Calculated properties

a film of orthorhombic Nb₃B₄(001) on rhombohedral In₆WO₁₂(12-3-1) was studied in r2SCAN+rVV10 (remark: this method failed a lab check: work of separation), where its work of separation per unit area equals 3.25 J/m^2.
a film of cubic Cu₃VSe₄(110) on orthorhombic BaMgF₄(010) was studied in r2SCAN+rVV10, where its work of separation per unit area equals 0.473 J/m^2, its minimum distance across the interface d_min equals 1.96 Å and its interface dipole equals 0.414 eV.
Pmc21 ScAlN2(100) [wurtzite (11-20)] on P63mc AlN(10-10) was studied in r2SCAN+rVV10, where its work of separation per unit area equals 2.05 J/m^2, its minimum distance across the interface d_min equals 1.87 Å and its interface dipole equals -0.713 eV.
Au(001) on ilmenite-type MgTiO₃(10−14) was studied in r2SCAN+rVV10 (remark: this method failed a lab check: a work of adhesion's change between two substrates), where its interface separation energy equals 0.750 J/m^2, its work of adhesion W_ad (at most 2γ_metal) equals 0.751 J/m^2 and its wetting angle equals 117 degrees.
P-3m1 Ac2O3(01-11) on C2/m As2Te3(001) was studied in r2SCAN+rVV10, where its work of separation per unit area equals 0.453 J/m^2, its minimum distance across the interface d_min equals 2.86 Å and its interface dipole equals -0.550 eV.
a film of cubic Al(110) on cubic Co₂MnGe(111), fit 4 was studied in r2SCAN+rVV10, where its work of separation per unit area equals 4.64 J/m^2, its minimum distance across the interface d_min equals 2.27 Å and its CPD equals 0.153 eV.
Re(0001) on C-ended W2C(110) (ζ-Fe2N structure) was studied in r2SCAN+rVV10, where its interface separation energy equals 4.24 J/m^2, its work of adhesion W_ad (at most 2γ_metal) equals 4.24 J/m^2, its wetting angle equals 71.1 degrees and its equilibrium interface separation d_eq equals 1.60 Å.
Ag(111) on orthorhombic perovskite-type SrSnO₃(001) was studied in r2SCAN+rVV10 (remark: this method failed a lab check: a work of adhesion's change between two substrates), where its interface separation energy equals 1.01 J/m^2, its work of adhesion W_ad (at most 2γ_metal) equals 1.01 J/m^2 and its wetting angle equals 101 degrees.